DFT results

According to r²SCAN, trigonal InAl2P3 (P3m1) (ε_biax = -3.6% in the (0001) plane) has a static dielectric constant κ of 10.1. According to GGA-PBE, B1 AgCl (+0.8% uniaxial deformation along [001]) has a static dielectric constant κ of 15.6. Experiment gives unstrained AgCl (cerargyrite, Fm-3m) a static permittivity of 12.3. According to GGA-PBE, orthorhombic ordered Sc0.5In0.5N (Pmmn) has a static dielectric constant κ of 48.1. At the GGA-PBE level, trigonal YGaAl2N4 (P3m1) shows a static dielectric constant κ of 11.7.